* CF2/(2×2)-O/Ir(111) with a quarter monolayer of fcc-site O, molecularly adsorbed at 0.98 per nm²: r²SCAN+rVV10 (remark: not checked against measurements; at best metastable, as a reacted form is lower in r2SCAN+rVV10) adsorption energy E_ads (negative = exothermic) -3.03 eV
* amorphous In-Ga-Zn oxide (In:Ga:Zn = 1:3:2), O atom (bonded to 3 Ga; 3.31 Å from the defect) at an O vacancy holding one H (charge +1; as H on metal; the missing O was bonded to 2 Ga and 1 Zn; nearest metals Ga at 1.7 Å, Zn at 1.9 Å, Ga at 2.1 Å, Ga at 2.9 Å and In at 3.5 Å): DFT-r2SCAN (remark: not checked against measurements; a learned potential made the glass; without the cell's charged background, about 0.2 eV higher per unit of positive charge; with the core hole its sign may differ) O 1s XPS binding energy shift (initial-state approximation) referenced to the mean of all O sites in the defect-free film 0.51 eV, initial-state O 1s core-level binding energy shift relative to the same atom in the defect-free structure 0.02 eV
* Ru(CH3)F4* on Al-terminated RuAl(100): rev-vdW-DF2 net atoms-in-molecules (AIM) charge of the adsorbate -2.89 e, work function change upon adsorption at one adsorbate per 1.07 nm² 1.33 eV, highest harmonic wavenumber of the adsorbate 3016 cm^-1
* one H sitting in an O vacancy of amorphous Ga-Zn oxide having Ga:Zn = 1:5, site mean: HSE06 (relaxed in HSE06) + transition-state theory with r²SCAN prefactors (remark: a learned potential made the glass; not checked against measurements) log10(k/s⁻¹) for the lowest-barrier M–H → hydroxyl conversion at 100 °C, q = +1 -3.8, log10(k/s⁻¹) for the lowest-barrier M–H → hydroxyl conversion at 250 °C, q = +1 1.0, log10(k/s⁻¹) for the lowest-barrier M–H → hydroxyl conversion at 400 °C, q = +1 3.7